Computed values

orthorhombic HgO was studied in DFT-LDA (remark: doubtful: it includes the strain energy of another functional's geometry), where its energy of formation equals -0.4 eV/atom. Measurements on it find a formation enthalpy of -90.83 kJ/mol, or -0.4707 eV/atom (montroydite (red, orthorhombic), 298.15 K).
Nb3Ru2Al7 (Fmmm) was studied in PET-OMat-S (machine-learned potential), where its energy of formation equals -0.3 eV/atom.
Sb2Se2Te (R3m) was studied in optB88-vdW, where its energy of formation equals -0.2 eV/atom.
Within PBE+U, Ba3VCr2O9 (P63/mmc) is found to have an energy of formation of -2.7 eV/atom.
W2In2PSi (Amm2) was studied in PET-OMAD-S (machine-learned potential) (remark: doubtful: it includes the strain energy of another functional's geometry), where its energy of formation equals 0.0 eV/atom.
Within GGA-PBE, TaP (P-6m2) is found to have an energy of formation of -1.0 eV/atom.
Ni4GeSi3 (Pm) was studied in PET-OMat-S (machine-learned potential), where its energy of formation equals -0.4 eV/atom.
Within DFT-LDA, AlB2-type TaB2 is found to have an energy of formation of -0.7 eV/atom. In the lab, TaB2 (P6/mmm) shows a formation enthalpy of -209.3 kJ/mol (298 K).
B2NAs (P3m1) was studied in r2SCAN meta-GGA, where its energy of formation equals 0.1 eV/atom.
Within GGA-PBEsol, Li2Cd2NSb (R3m) is found to have an energy of formation of -0.1 eV/atom.
CsGeI3 (P4/mbm) was studied in GGA-PBEsol, where its energy of formation equals -1.0 eV/atom.
Within PET-MAD-S 1.6 (machine-learned potential), In4GaP2As3 (R3m) is found to have an energy of formation of -0.4 eV/atom.
Within DFT-LDA, NbWO4 (Cmmm) (remark: doubtful: it includes the strain energy of another functional's geometry) is found to have an energy of formation of -2.6 eV/atom.
Within WC, RbLiNb2O6 (R3) is found to have an energy of formation of -2.6 eV/atom.
CaAl2 (I4/mmm) was studied in AM05, where its energy of formation equals -0.1 eV/atom. Experiment gives CaAl2 (Fd-3m) a formation enthalpy of -100 kJ/mol.
double perovskite Ba2NiWO6 was studied in GGA-PBEsol, where its energy of formation equals -2.4 eV/atom.
KLiNb2Se4 (P-3m1) was studied in SevenNet-0 (machine-learned potential), where its energy of formation equals -1.0 eV/atom.
Mg2CdZn3Te6 (P3m1) was studied in GGA-PBEsol, where its energy of formation equals -0.5 eV/atom.
Within MS2, TaReS2Te2 (P-6m2) (remark: doubtful: it includes the strain energy of another functional's geometry) is found to have an energy of formation of -0.5 eV/atom.
Within RPBE, MnRhNiGe (F-43m) is found to have an energy of formation of -0.3 eV/atom.
InGaSe2 (P4/mmm) was studied in r2SCAN meta-GGA, where its energy of formation equals -0.5 eV/atom.
Pb3Sn2S7 (I4/mmm) was studied in r2SCAN meta-GGA (remark: doubtful: it includes the strain energy of another functional's geometry), where its energy of formation equals -0.3 eV/atom.
Within GGA-PBEsol, Ca3BaO (Pm-3m) is found to have an energy of formation of -0.8 eV/atom.
Within PET-OMat-S (machine-learned potential), ScGa2N3 (P3m1) is found to have an energy of formation of -0.8 eV/atom.
Within PET-OMat-S (machine-learned potential), LiAu (R-3m) is found to have an energy of formation of -0.4 eV/atom.
zinc-blende MoN was studied in PET-OMAD-S (machine-learned potential) (remark: doubtful: it includes the strain energy of another functional's geometry), where its energy of formation equals -0.2 eV/atom. Experimentally, MoN (phase not stated) has a formation enthalpy of -70 kJ/mol, or -0.363 eV/atom.
Within GGA-PBEsol, Ca2GaSi (Amm2) is found to have an energy of formation of -0.5 eV/atom.
Ga2AlSbN2As2 (P3m1) was studied in WC, where its energy of formation equals -0.2 eV/atom.
Within r2SCAN meta-GGA, Ni2NF (R3m) (remark: doubtful: it includes the strain energy of another functional's geometry) is found to have an energy of formation of -0.4 eV/atom.
Within PET-OMat-S (machine-learned potential), a nanosheet of Cd2AsI is found to have an energy of formation of -0.3 eV/atom.
Ru2Ir3Si10 (I4/mmm) was studied in DFT-LDA, where its energy of formation equals -0.4 eV/atom.
Within GGA-PBE, LiHgP (F-43m) is found to have an energy of formation of -0.3 eV/atom.